First-principles data

ML ZrSe2 contacted by RuO2(110) by r2SCAN+rVV10 with HSE06 band edges (remark: this method failed a lab check: a barrier's change between two contacts, against spectra) -> electron Schottky barrier 0.575 eV, hole Schottky barrier 0.467 eV
I4/mmm In(101) on F-43m ZnTe(111)B, fit 2 by r2SCAN+rVV10 with HSE06 band edges (remark: this method failed a lab check: a barrier's change between two metals on one substrate) -> electron Schottky barrier 1.42 eV, hole Schottky barrier 0.614 eV [measured: In on ZnTe: Schottky barrier for holes 1 eV (film, 1e+18 carriers per cm³, p-type, N-doped, diode ideality factor near 2, capacitance-voltage)]
Fm-3m YB12(110) on Fd-3m C(100), fit 3 by r2SCAN+rVV10 with HSE06 band edges (remark: this method failed a lab check: a barrier's change between two metals on one substrate) -> electron Schottky barrier 4.68 eV, hole Schottky barrier 0.628 eV
Si2N2O(010) contacted by FeAl3Si2(110) by r2SCAN+rVV10 with HSE06 band edges (remark: this method failed a lab check: a barrier's change between two metals on one substrate) -> electron Schottky barrier 4.04 eV, hole Schottky barrier 2.61 eV
interface between Mo(110) and TiO2(110) (brookite structure) by r2SCAN+rVV10 with HSE06 band edges -> electron Schottky barrier 0.373 eV
I41md NbAs(001) on P21/c HfO2(10-1) by r2SCAN+rVV10 with HSE06 band edges (remark: this method failed a lab check: a barrier's change between two metals on one substrate) -> electron Schottky barrier 1.09 eV, hole Schottky barrier 4.58 eV
Li3Sb(100) contacted by In(001), lattice match 2 by r2SCAN+rVV10 with HSE06 band edges (remark: this method failed a lab check: a barrier's change between two metals on one substrate) -> electron Schottky barrier 0.825 eV, hole Schottky barrier 0.204 eV
Ar(100) contacted by BaNbO3(100) by r2SCAN+rVV10 with HSE06 band edges (remark: this method failed a lab check: a barrier's change between two metals on one substrate) -> electron Schottky barrier 1.23 eV, hole Schottky barrier 9.18 eV
RbH(100) contacted by body-centered cubic W(100) by r2SCAN+rVV10 with HSE06 band edges (remark: this method failed a lab check: a barrier's change between two metals on one substrate) -> electron Schottky barrier 0.394 eV, hole Schottky barrier 3.51 eV
MgO(100) contacted by PtSi(100) by r2SCAN+rVV10 with HSE06 band edges (remark: this method failed a lab check: a barrier's change between two metals on one substrate) -> electron Schottky barrier 2.53 eV, hole Schottky barrier 4.16 eV
CdCl2(0001) contacted by ZrTe2(0001) by r2SCAN+rVV10 with HSE06 band edges (remark: this method failed a lab check: a barrier's change between two metals on one substrate) -> electron Schottky barrier 0.937 eV, hole Schottky barrier 3.92 eV
AlInN2(010) [wurtzite (10-10)] contacted by In(001) by r2SCAN+rVV10 with HSE06 band edges (remark: this method failed a lab check: a barrier's change between two metals on one substrate) -> electron Schottky barrier 0.600 eV, hole Schottky barrier 1.91 eV